Simulation summary

transition-state theory on ωB97M-V//r²SCAN+rVV10 gives the reaction CF3C2H4SH → C3H4F3S* + H* (by S-H scission, opening one of the surface's Si-O bonds) on methylated amorphous SiO2 (a model of SiOCH), with 2.8 Si-CH3 and 1.4 OH per nm² (1.45 nm² cell, gas at 10 Pa) (remark: r2SCAN+rVV10 missed its lab check on sticking probabilities; one patch of a glass that a learned potential made; the product can fall back, so it assumes a further step that takes 1 s; the slab may have a lower form; with estimated vibrations) a log₁₀ of the net reaction rate per surface site (s⁻¹) at 150 °C, side reactions ignored of -17.4, a log₁₀ of the net reaction rate per surface site (s⁻¹) at 250 °C, side reactions ignored of -16.8, a log₁₀ of the net reaction rate per surface site (s⁻¹) at 350 °C, side reactions ignored of -16.5 and a log₁₀ of the net reaction rate per surface site (s⁻¹) at 450 °C, side reactions ignored of -16.2.
BEEF-vdW on rev-vdW-DF2 geometries predicts that an ordered monolayer of the phosphonic acid C4H11O3P (R-PO(OH)2 → RPO3H* + ½ H2, R = butyl) on bare Ru(0001) (remark: this kind of calculation missed its lab check) has a surface coverage that minimizes the energy per molecule (out of 3.17, 3.97 and 4.54) of 3.97 molecules/nm².
r²SCAN+rVV10 gives a surface Al atom (bonded to 3 O, and to 2 F of the adsorbate; 0.9 Å below the adsorbate-free surface's top heavy atom) beside reacted XeF2 (split into Xe (with no bond to the surface) and 2 × F (on Al)) on OH-terminated amorphous Al2O3 (7.2 OH nm⁻²) (coverage 0.90 per nm²) (remark: one small patch, and a learned potential made the glass; the surface is metastable, as it has a lower form; other products may be lower) a minimum bond distance r_min(Al–O) of 1.84 Å, a length of the longest aluminum–oxygen bond of 2.00 Å, a minimum Al–F bond distance to the adsorbed species of 1.68 Å and a longest surface–adsorbate Al–F bond of 1.78 Å.
transition-state theory on r²SCAN+rVV10 predicts that the reaction [C5H7O2]* + MoF6 → F* + [C5H7O2]MoF5* at a full inhibitor layer of acetylacetone (enol) (bound by Hacac → C5H7O2* + ½ H2; 3.4 per nm²) on bare TiN(100) (1.78 nm² cell, gas at 10 Pa) (remark: not checked against measurements; each molecule is taken to wait as the bound ion; from a constrained structure, not a true saddle; its electronic state is in doubt; the adsorbed precursor is ionized, so this holds only at about one per cell; with estimated vibrations) has a log10 of the prefactor of the reaction from the adsorbed state in s⁻¹ at 400 °C of 11.8 and a base-10 logarithm of the unimolecular rate constant from the adsorbed state in s⁻¹ at 400 °C of -9.8.
PBEsol ΔSCF on HSE06 geometries predicts that the mean line of the regular Si atoms inside the amorphous SiO2 in a stack of 4H-SiC with SiO2 films on its polar faces (model 2) (remark: one small model of the interface; includes this model's interface dipole) has a binding-energy separation between the Si 2p core level and the 4H-SiC VBM (calibrated with one measured line) of 102.30 eV.
DD-PBE0 on HSE06 geometries gives Si on Zn's site next to a vacancy of Zn in wurtzite ZnO [P63mc] (charge +1, spin 1/2, about C1 symmetry, nucleus: Zn with 4 O at 1.97 to 1.98 Å, 3.56 Å from the atom with the most spin) a net spin within the atom's Voronoi cell of -0.001 electrons.
RPBE ΔSCF on r²SCAN+rVV10 geometries predicts that a surface Ru atom (bonded to 6 Al and 4 Ru, and to Br of the adsorbate; 0.1 Å above the adsorbate-free surface's top heavy atom; one of 4 alike) beside reacted Br2 (split into 2 × Br (on Ru)) on bare RuAl(110) (coverage 1.00 per nm²) (remark: its lab check passed, but had no case like this; other products may be lower) has a ΔE_B(Ru 3d5/2) relative to the substrate line of 0.06 eV.
HSE06 on r²SCAN+rVV10 geometries predicts that a freestanding (100)-oriented cubic fluorite CeO2 (Fm-3m) film 6 cation layers thick (with 3 H2O taken up on each face per 29 Å² cell) (remark: this method missed its lab check; some molecules are loosely bound and turn easily; sensitive to the arrangement of H; the k-mesh can miss a band edge) has an ionization energy from the bulk VBM at the surface with the higher vacuum level of 7.76 eV and an ionization energy from the bulk VBM at the surface with the lower vacuum level of 7.47 eV.
r²SCAN ΔSCF on r²SCAN+rVV10 geometries predicts that a surface Hf atom (bonded to 6 O, and to O of the adsorbate; 1.8 Å below the adsorbate-free surface's top heavy atom) beside intact adsorbed HCOOH on hydroxylated monoclinic HfO2(-111), with 2.3 terminal OH and 2.3 bridging OH per nm² (coverage 0.76 per nm²) (remark: its lab check passed, but had no case like this; its calibration, in a metal, may not carry over; at best metastable, as a reacted form is lower; less sure for a transition metal in a compound) has a Hf 4f7/2 core-electron binding energy (CEBE) from the adsorbate-free substrate's vacuum level on a scale anchored to one measured line of 21.56 eV.
r²SCAN with half a core hole predicts that an O atom (neighbours Ga at 1.89 Å (which has 4 O), Zn at 1.96 Å (4 O), Zn at 1.99 Å (4 O), Zn at 2.00 Å (4 O)) in a-InGaZnO4 (defect-free, quenched sample 6, 1 eV broadening, energy scale calibrated to ZnO's measured peak) (remark: not checked against measurements; a learned potential made the glass) has an O K-edge σ_abs at peak 1 of 2 of 1.41 Mb and an O K-edge absorption cross section at the 2nd of 2 peaks of 0.60 Mb.
HSE06 on r²SCAN geometries predicts that an In atom (bonded to 6 O; 3.53 Å from the defect) at interstitial H (charge +1; as a hydroxyl; nearest metals Ga at 2.4 Å, In at 2.7 Å, Ga at 2.8 Å, In at 2.9 Å and In at 3.1 Å) in a-InGaO (In:Ga = 1:1) (remark: such values missed their lab check, which had only other elements; a learned potential made the glass; includes a lasting rearrangement of the glass) has a ¹¹⁵In nuclear quadrupole coupling constant (C_Q) of -219 MHz.
HSE06 (relaxed in HSE06) + transition-state theory with r²SCAN prefactors gives interstitial H in amorphous In2O3 (mean over sites) (remark: a learned potential made the glass; not checked against measurements; in r2SCAN it would probably ionise first at most sites; a larger cell would probably lower r2SCAN's barrier at some sites) a log10(k/s⁻¹) of the lowest-barrier metal-to-metal H hop at 100 °C, q = -1 of 2.8, a log10(k/s⁻¹) of the lowest-barrier metal-to-metal H hop at 250 °C, q = -1 of 5.8 and a log10(k/s⁻¹) of the lowest-barrier metal-to-metal H hop at 400 °C, q = -1 of 7.4.
r2SCAN predicts that an extra Ru atom in amorphous Zn2SiO4 (charge +4, mean over cells' lowest sites) (remark: this method missed its lab check; a learned potential made the glass) has a NN distance around Ru of 1.89 Å.
transition-state theory on r²SCAN+rVV10 gives tetrakis(dimethylamido)zirconium adsorbed on a full inhibitor layer of (dimethylamino)trimethylsilane (bound by SiMe3(NMe2) → SiC5H14N* + ½ H2; 2.0 per nm²), less one molecule per cell, on bare W(110) (1.48 nm² cell) (remark: not checked against measurements; with estimated vibrations) an Arrhenius activation energy for molecular desorption (250 °C) of 2.41 eV, a log10 of the pre-exponential factor for molecular desorption in s⁻¹ at 250 °C of 24.1, a log10(k_des/s⁻¹) for molecular desorption at 150 °C of -4.6, a log10(k_des/s⁻¹) for molecular desorption at 250 °C of 0.9 and a log10(k_des/s⁻¹) for molecular desorption at 350 °C of 4.6.
RPBE//rev-vdW-DF2 gives H loss from cyclo[C(CH2CH3)CH2CH2CH2CH]* to the surface, giving cyclo[C(CH2CH3)CH2CH2CHCH]* + H*, on Al/Ni-terminated NiAl(110) (remark: not checked against measurements) a ΔE_rxn (species adsorbed separately) of 0.79 eV.
r²SCAN+rVV10 gives the band of the torsion of OH2 bonded to Al (mixed with the Al-O stretch of OH bonded to Al; bend of OH bonded to Al; one mode per cell) on AlN(0001) with a full mixed monolayer on the first-layer Al atoms (75% OH, 25% H2O) (1.0 nm² cell) (remark: the slab has an unscreened polarization field; noisy force constants) a harmonic vibrational wavenumber ν̃ of 759 1/cm.
r²SCAN+rVV10 predicts that a 5-atom Cu cluster on Ir(111) (unreacted with the surface) (remark: this method missed its lab check) has an energy of the heaped or upright form less the flat-lying form of 0.92 eV.
RPBE//rev-vdW-DF2 predicts that the dissociation of adsorbed CH3CHCH2N(CH3)CH3 into adsorbed CH3N(CH3)CH2CHCH2 and H on the Ni/Si-terminated NiSi(111) surface has an energy barrier for the surface reaction from the adsorbed initial state of 1.80 eV.
PBEsol gives N at the Σ13 (510)[001] symmetric tilt grain boundary in fcc Cu (one solute atom per 0.98 nm²) (remark: only its sign in r2SCAN was checked against measurements) a Rice-Wang change in work of separation per solute atom, solute at its most stable site on either fracture surface (negative if embrittling) of -0.61 eV.
RPBE on rescaled r²SCAN geometries predicts that a freestanding [001]-oriented nanowire, 1.91 nm in diameter, of tetragonal CuAl2 [I4/mcm] (96 atoms per repeat, as Al64Cu32, 300 K, current along the wire) (remark: not checked against measurements; the k-mesh may miscount a channel) has a ballistic Landauer conductance of 23.6 G₀, a ballistic Landauer conductance per cross-sectional area G/A of 0.611 ×10¹⁵ S/m², a ballistic G/A as a fraction of the bulk value of 0.541 and a relative conductivity σ/σ_bulk (constant-τ approximation, same τ for both) of 0.304.
rev-vdW-DF2 predicts that an ordered monolayer of the phosphonic acid C12H24F3O3P (R-PO(OH)2 → RPO3H* + ½ H2, R = 12,12,12-trifluorododecyl) on bare Mo(110) substrate (4.77 molecules per nm², 1 per cell) (remark: this kind of calculation missed its lab check; such changes were mostly too negative) has a work function difference (coated minus uncoated) of -1.21 eV.
RPBE on r²SCAN geometries predicts that substitutional Ru on the W site in amorphous W39Si23N38 (mean over sites) (remark: not checked against measurements; a learned potential made the glass; sites were chosen for an easy hop of the host's atom) has an E_m into a neighbouring V_W of 1.09 eV.
ωB97M-V//r²SCAN+rVV10 gives H2O adsorbed on hydroxylated β-Ga2O3(010), with 5.8 terminal OH and 5.8 bridging OH per nm² (coverage 0.73 per nm², intact) (remark: not checked against measurements) an E_ads (negative for stable adsorption) of -0.88 eV.
r2SCAN gives Ca+Ta co-substituted AlN in the zinc blende structure (cation site fractions: Ca 4.17%, Ta 2.08%) (stress-free, one quasi-random Al45Ca2TaN48 cell) (remark: not checked against measurements) a unit-cell parameter a of 4.416 Å.
r²SCAN+rVV10 gives the etch step (*Si)2(*SiH)SiH + Cl2(g) → (*Si)2SiHCl + *SiHCl (Cl2 breaking the Si-Si dimer bond) on mono-H-terminated Si(100)-(2×1) (one H bonded to each dimer atom) (1.18 nm² cell) (remark: this method missed its lab check on barriers; a lower path may exist) an activation energy from the adsorbed state of 0.29 eV, a transition state energy with respect to the separated reactants of 0.09 eV, an E_a,rev of 3.58 eV and a maximum energy climb along the reaction path, from any state to a later one of 0.29 eV.
ωB97M-V//ωB97X-D3(BJ) predicts that the electron-impact fragmentation of ReO3Cl gas into the cation ReO3⁺ and the atomic anion Cl⁻ (remark: not checked against measurements) has a 0 K thermochemical limit for the reaction of 11.25 eV.
ωB97M-V//ωB97X-D3(BJ) predicts that the fragmentation pathway [SiF3Br]⁺ → SiF3 + [Br]⁺ (gas phase) (remark: not checked against measurements) has a fragmentation energy at 0 K of 4.49 eV.
HSE06 on r²SCAN+rVV10 geometries predicts that the 180° domain wall on (110) in tetragonal KNbO3 (at -2% biaxial strain across the polar axis) (remark: not checked against measurements) has a domain wall formation energy (DWE) of 28.8 mJ/m².
B3LYP-D4/C-PCM with 12 explicit outer waters predicts that [Pb(C6H5N3)(H2O)4]²⁺ in aqueous solution (roughly square pyramidal, singlet, ligand bound by 1 ring N, protonated at ring N; ligand, in any protonation state: benzotriazole) has an average Pb–N bond distance to the ligand ring of 2.649 Å, a mean lead–oxygen distance for inner-sphere water ligands of 2.582 Å, a number of H-bonds donated by the solute to the outer waters of 7 and a number of hydrogen bonds donated to the solute by outer-shell water molecules of 3.
scalar-relativistic CCSD(T) gives an isolated system of one neutral nitrogen atom and one neutral gold atom (lowest electronic state found, relative to the separate atoms) (remark: not checked against measurements) a two-body interaction energy at 1.1 Å separation of 31.27 eV, a two-body interaction energy at 1.2 Å separation of 17.69 eV, a two-body interaction energy at 1.3 Å separation of 9.348 eV, a two-body interaction energy at 1.4 Å separation of 4.307 eV, a two-body interaction energy at 1.5 Å separation of 1.352 eV and a two-body interaction energy at 1.6 Å separation of -0.298 eV.
r2SCAN gives the point defect Ni(C) in 3C-SiC (charge +2, Ni relaxed off the site, like an interstitial beside a vacancy) an interatomic distance from Ni to each of its 3 nearest Si among the neighbours of Ni and of its original site of 2.12 Å, a Ni–Si bond-stretching force constant k (3 closest Si among the neighbours of Ni and of its original site) of 10.5 eV/Å², an interatomic distance from Ni to each of its 3 nearest C among the neighbours of Ni and of its original site of 2.14 Å, a Ni–C bond-stretching force constant k (3 closest C among the neighbours of Ni and of its original site) of 3.9 eV/Å², a distance r(Ni–Si) to the 4th nearest Si (counting atoms neighbouring Ni or its site before relaxation) of 3.38 Å and a Ni–Si bond-stretching force constant (4th closest Si atom among the neighbours of Ni and of its original site) of -1.7 eV/Å².
rev-vdW-DF2 predicts that NH/Al3Ti(110) (Al-terminated) (remark: this method missed its lab check) has a formation energy relative to NH3(g) and H2(g) of -1.08 eV.